DFT results

MgLaPtAu (space group R3m) / r²SCAN / atomic volume: 22.4 Å3/atom